Simulation summary

We ran DFT-r2SCAN on an In atom (neighbours O at 2.06, 2.09, 2.17, 2.19 and 2.24 Å; nearest metal Ga at 2.71 Å; 4.98 Å from the defect) at an O vacancy (charge +1; the missing O was bonded to 1 Ga and 3 Zn; nearest metals Zn at 1.8 Å, Zn at 1.8 Å, Zn at 2.1 Å, Ga at 2.7 Å and In at 3.5 Å) in amorphous mixed oxide of indium, gallium and zinc in the atomic proportions 1:2:1 (remark: not checked against measurements; a learned potential made the glass; it may ionize in a larger cell; this method's Ga and In couplings were 30 to 70% too small in two measured radicals; the isotropic part lacks core polarization; this form is never the stable one in HSE06) and found that its isotropic ¹¹⁵In hyperfine coupling is 147 MHz, its principal ¹¹⁵In hyperfine value (smallest in size) is 146 MHz, its principal ¹¹⁵In hyperfine value (middle in size) is 146 MHz and its principal ¹¹⁵In hyperfine value (largest in size) is 150 MHz.
We ran r2SCAN molecular dynamics on a recoil event initiated on the carbon sublattice of SiC (F-43m) (bonded to 4 Si, 184-atom cell at 0 K, kicked along [1 0.08 0.09], 55° from pointing at a bonded neighbour, on a line that passes 0.5 Å from the C atom 4.3 Å ahead, one trajectory after a recoil of 22.6 eV) and found that its kinetic energy of the struck atom (at 2.36 fs) is 20.34 eV, its kinetic energy of the struck atom (at 3.55 fs) is 18.11 eV, its kinetic energy of the struck atom (at 4.78 fs) is 15.76 eV, its kinetic energy of the struck atom (at 7.47 fs) is 11.94 eV, its kinetic energy of the struck atom (at 10.56 fs) is 10.58 eV and its kinetic energy of the struck atom (at 16.66 fs) is 5.03 eV.
We ran RPBE + transition-state theory with r2SCAN vibrations on V_Au-V_Al divacancy in AuAl2 (Fm-3m) (remark: the same calculation in r2SCAN missed its lab check on diffusion in compounds; a lower path may exist) and found that its log10 of the defect's own diffusion coefficient in cm²/s at 300 °C is -10.4.
When an N atom (bonded to 3 Si at 1.75 to 1.81 Å; 1.2 Å into the amorphous Si3N4 from the interface) in a stack of Si3N4 on (111)-oriented Si is calculated with r2SCAN ΔSCF on HSE06 geometries (remark: atoms' shifts narrowly missed their lab check; one small model of the interface), the core-level N 1s binding-energy shift (relative to the mean line inside the amorphous Si3N4) is -0.34 eV.
We ran optB88-vdW//r2SCAN+rVV10 on the reaction MoCl5 → MoCl4* + Cl* at a full inhibitor layer of butylamine (bound by BuNH2 → C4H10N* + ½ H2; 6.1 per nm²) on clean (110) facet of W (1.48 nm² cell) (remark: not checked against measurements; the top may be a constrained point on the way into the layer) and found that its transition-state energy (relative to the separated reactants) is 1.63 eV and its shift of the transition-state energy by the inhibitor (inhibited less uninhibited surface, each at its best site) is 7.63 eV.
We ran LAK ΔSCF on r2SCAN geometries on a Zn atom (with a share of the trapped electrons; neighbours O at 2.00, 2.01 and 2.06 Å; nearest metal Ga at 2.56 Å; 1.79 Å from the defect) at an O vacancy (charge 0; the missing O was bonded to 1 Ga and 3 Zn; nearest metals Zn at 1.5 Å, Ga at 1.7 Å, Zn at 1.8 Å, Zn at 2.5 Å and Ga at 3.3 Å) in a-GaZnO (Ga:Zn = 1:1) (remark: not checked against measurements; a learned potential made the glass) and found that its core-level Zn 2p binding-energy shift (relative to its element's mean in the defect-free film) is 0.30 eV.
We ran RPBE on r2SCAN+rVV10 geometries on one Ga atom on free-standing pristine monolayer 1H-WSe2 (remark: not checked against measurements) and found that its barrier to pass through the sheet from where it lands is 3.87 eV.
When the gas-phase dissociative ionization e⁻ + AlBr3(OMe2) → AlBr3 + Me2O⁺ + 2 e⁻ is calculated with r2SCAN-D4//ωB97X-D3(BJ) (remark: not checked against measurements), the thermochemical threshold energy at 0 K is 10.78 eV.
When vacant O site near the boundary between non-crystalline SiO2 and non-crystalline InGaZnO4 (model 2) (1.8 Å into the amorphous SiO2 from interface 2, at a site bonded to 1 In + 1 Si, Fermi level at the VBM of amorphous InGaZnO4, against O2 molecules) is calculated with DFT-HSE06 (remark: one site in one model; not converged with the cell's size; not checked against measurements), the formation energy (charge +2) is -1.17 eV.
When the solution equilibrium Cl^- + [IrCl5(H2O)]^2- <=> [IrCl6]^3- + H2O with water as the solvent is calculated with ωB97M-V/C-PCM//B3LYP-D4 with no outer waters (remark: the same calculation in ωB97M-V/SMD missed its lab check), the log10 of the binding constant at 25 °C is 0.7.
We ran DFT-r2SCAN on an ordered alloy with aluminum at a site fraction x = 1/16 on the silicon sublattice of Si (Fd-3m) (neutral Si15Al cell of symmetry F-43m, in tension along [111], other stresses relaxed) and found that its transverse strain (perpendicular to the load and to [1-10], at 1% tensile strain) is -0.3 %, its transverse strain (perpendicular to the load and to [1-10], at 2.5% tensile strain) is -0.6 %, its transverse strain (perpendicular to the load and to [1-10], at 5% tensile strain) is -1.2 %, its transverse strain (perpendicular to the load and to [1-10], at 7.5% tensile strain) is -1.5 %, its transverse strain (perpendicular to the load and to [1-10], at 10% tensile strain) is -1.8 % and its transverse strain (perpendicular to the load and to [1-10], at 12.5% tensile strain) is -2.0 %.
We ran ωB97M-V/SMD//B3LYP-D4 on intermediate 2 of the aqueous Si(OH)3-OSi(OH)3 + HF reaction (Si-O bond breaking, cluster model of SiO2) (3 further explicit waters, etchant at 1 mol/L, associative path; at this point: adduct) and found that its Si-O Wiberg bond order (bond to the leaving group) is 0.37, its intrinsic atomic orbital charge on the central Si is 1.93 e, its intrinsic atomic orbital charge on the leaving O is -0.87 e and its Si-F Wiberg bond order (new bond) is 0.52.
We ran r2SCAN-D4//ωB97X-D3(BJ) on gaseous ZrBr2 (name: zirconium dibromide) (remark: the singlet is spin-contaminated, so the true gap is probably about twice this) and found that its electronic energy of the singlet relative to the triplet is 0.17 eV.
We ran RPBE + transition-state theory with r2SCAN vibrations on the Al adatom on Al/Pt-terminated fluorite PtAl2(110) (ideal cut) (remark: the same calculation in r2SCAN missed its lab check on pure metals' adatoms; this ideal face wouldn't be stable in equilibrium) and found that its log10 of the defect's own diffusion coefficient in cm²/s at 300 °C (across [-110]) is -13.6.
We ran r2SCAN ΔSCF on an O atom (neighbours Ga at 1.89 Å (which has 4 O), In at 2.14 Å (6 O), Ga at 2.18 Å (5 O), In at 2.37 Å (6 O); 2.63 Å from the defect) at interstitial H (charge -1; as H on metal; nearest metals Ga at 1.8 Å, In at 2.0 Å, In at 2.7 Å, In at 3.1 Å and In at 3.4 Å) in a-InGaO (In:Ga = 1:1) (remark: not checked against measurements; a learned potential made the glass; usually not the lowest form at this charge; includes a lasting rearrangement of the glass; without the cell's charged background, about 0.2 eV higher per unit of positive charge) and found that its core-level O 1s binding-energy shift (relative to its element's mean in the defect-free film) is -0.28 eV.
We ran TASK on r2SCAN+rVV10 geometries on a zero-bias MIM junction of FE Hf0.5Zr0.5O2(111) (Pca2_1) with Ru(0001) on both sides (6 cation planes thick, ordered alloy, hcp Ru strained to fit the film, abrupt single-domain model, polarization counted from cubic fluorite, with Al in place of all the outermost cations and 1/2 O removed for each outermost cation at its top interface, polarized away from the top interface) (remark: not checked against measurements) and found that its out-of-plane electric field in the film (negative if it opposes the polarization) is 0.3 MV/cm.